{"formula": "amorphous HfO2 with 6.7 OH per nm²", "case": "HfCl4 adsorbed on a full inhibitor layer of 1,2,4-triazole (bound by triazole + OH* → C2H2N3* + H2O; 4.2 per nm²), less one molecule per cell,, 1.19 nm² cell", "xc": "transition-state theory on r²SCAN+rVV10", "remark": "not checked against measurements; one patch of a glass that a learned potential made; the adsorbed precursor has a lower state, perhaps behind a barrier; with estimated vibrations", "Arrhenius activation energy of molecular desorption (250 °C) [eV]": 1.38, "log10 of the prefactor of molecular desorption in s⁻¹ (250 °C)": 17.5, "log10 of the rate constant of molecular desorption in s⁻¹ (150 °C)": 1.1, "log10 of the rate constant of molecular desorption in s⁻¹ (250 °C)": 4.2, "log10 of the rate constant of molecular desorption in s⁻¹ (350 °C)": 6.3}
{"formula": "bare TiN(100) slab", "case": "MoCl5 adsorbed on a full inhibitor layer of phenylphosphonic acid (bound by PhPO3H2 → PC6H6O3* + ½ H2; 4.5 per nm²), less one molecule per cell,, 1.78 nm² surface unit cell", "xc": "transition-state theory on r²SCAN+rVV10", "remark": "not checked against measurements; each molecule is taken to wait as the bound ion; the adsorbed precursor is ionized, so this holds only at about one per cell; with estimated vibrations", "Arrhenius activation energy of molecular desorption (400 °C) [eV]": 2.02, "log10 of the prefactor of molecular desorption in s⁻¹ (400 °C)": 16.8, "log10 of the rate constant of molecular desorption in s⁻¹ (250 °C)": -2.6, "log10 of the rate constant of molecular desorption in s⁻¹ (400 °C)": 1.7, "log10 of the rate constant of molecular desorption in s⁻¹ (550 °C)": 4.5}
{"formula": "bare W(110) surface", "case": "tris(cyclopentadienyl)lanthanum adsorbed on a full inhibitor layer of aniline (bound by aniline → C6H6N* + ½ H2; 2.7 per nm²), less one molecule per cell,, 1.48 nm² surface unit cell", "xc": "transition-state theory on r²SCAN+rVV10", "remark": "not checked against measurements; with estimated vibrations", "Arrhenius activation energy of molecular desorption (250 °C) [eV]": 2.11, "log10 of the prefactor of molecular desorption in s⁻¹ (250 °C)": 19.6, "log10 of the rate constant of molecular desorption in s⁻¹ (150 °C)": -5.6, "log10 of the rate constant of molecular desorption in s⁻¹ (250 °C)": -0.7, "log10 of the rate constant of molecular desorption in s⁻¹ (350 °C)": 2.5}
{"formula": "NH2/NH-terminated amorphous Si3N4 (4.3 NH2/nm², 4.3 NH/nm²)", "case": "bis(ethylcyclopentadienyl)ruthenium adsorbed on a full inhibitor layer of (3-aminopropyl)triethoxysilane (bound by APTES → SiC9H22NO3* + H*; 1.7 per nm²), 1.16 nm² surface unit cell", "xc": "transition-state theory on r²SCAN+rVV10", "remark": "not checked against measurements; one patch of a glass that a learned potential made; the reference layer relaxed to a lower form; the slab has a lower form; with estimated vibrations", "Arrhenius activation energy of molecular desorption (250 °C) [eV]": 0.80, "log10 of the prefactor of molecular desorption in s⁻¹ (250 °C)": 18.2, "log10 of the rate constant of molecular desorption in s⁻¹ (150 °C)": 8.7, "log10 of the rate constant of molecular desorption in s⁻¹ (250 °C)": 10.5, "log10 of the rate constant of molecular desorption in s⁻¹ (350 °C)": 11.7}
{"formula": "Ru(0001) with O adatoms occupying 25% of the hcp hollow sites in a (2×2) array", "case": "bis(ethylcyclopentadienyl)ruthenium adsorbed on a full inhibitor layer of aniline (bound by aniline → C6H6N* + ½ H2; 4.0 per nm²), 1.76 nm² surface unit cell", "xc": "transition-state theory on optB88-vdW//r²SCAN+rVV10", "remark": "not checked against measurements; with estimated vibrations", "Arrhenius activation energy of molecular desorption (250 °C) [eV]": 0.74, "log10 of the rate constant of molecular desorption in s⁻¹ (150 °C)": 9.4, "log10 of the rate constant of molecular desorption in s⁻¹ (250 °C)": 11.1, "log10 of the rate constant of molecular desorption in s⁻¹ (350 °C)": 12.3}
{"formula": "methylated amorphous SiO2 (a model of SiOCH), with 2.8 Si-CH3 and 1.4 OH per nm², carrying the product of O-H* + Ru(acac)2(CO)2 → O-Ru(acac)(CO)2* + Hacac", "case": "H2 adsorbed, 1.45 nm² surface unit cell", "xc": "transition-state theory on ωB97M-V//r²SCAN+rVV10", "remark": "not checked against measurements; one patch of a glass that a learned potential made; the slab may have a lower form", "Arrhenius activation energy of molecular desorption (250 °C) [eV]": 0.41, "log10 of the rate constant of molecular desorption in s⁻¹ (150 °C)": 10.6, "log10 of the rate constant of molecular desorption in s⁻¹ (250 °C)": 11.5, "log10 of the rate constant of molecular desorption in s⁻¹ (350 °C)": 12.1, "log10 of the rate constant of molecular desorption in s⁻¹ (450 °C)": 12.6}
{"formula": "Mo(110), with half a layer of O in threefold hollows (2×1)", "case": "MoCl5 adsorbed on a full inhibitor layer of butanethiol (bound by BuSH → C4H9S* + ½ H2; 5.0 per nm²), less one molecule per cell,, 1.82 nm² cell", "xc": "transition-state theory on r²SCAN+rVV10", "remark": "not checked against measurements; each molecule is taken to wait as the bound ion; the adsorbed precursor is ionized, so this holds only at about one per cell; the reference layer relaxed to a lower form; with estimated vibrations", "Arrhenius activation energy of molecular desorption (400 °C) [eV]": 1.53, "log10 of the prefactor of molecular desorption in s⁻¹ (400 °C)": 16.8, "log10 of the rate constant of molecular desorption in s⁻¹ (250 °C)": 2.1, "log10 of the rate constant of molecular desorption in s⁻¹ (400 °C)": 5.4, "log10 of the rate constant of molecular desorption in s⁻¹ (550 °C)": 7.4}
{"formula": "distorted bare cubic TaN(100) surface", "case": "tetrakis(dimethylamido)hafnium adsorbed on a full inhibitor layer of (dimethylamino)trimethylsilane (bound by SiMe3(NMe2) → SiC5H14N* + ½ H2; 1.9 per nm²), less one molecule per cell,, 1.54 nm² surface unit cell", "xc": "transition-state theory on optB88-vdW//r²SCAN+rVV10", "remark": "not checked against measurements; its electronic state is in doubt; the ideal slab's distortion is peculiar to this cell; with estimated vibrations", "Arrhenius activation energy of molecular desorption (250 °C) [eV]": 1.46, "log10 of the rate constant of molecular desorption in s⁻¹ (150 °C)": 8.2, "log10 of the rate constant of molecular desorption in s⁻¹ (250 °C)": 11.6}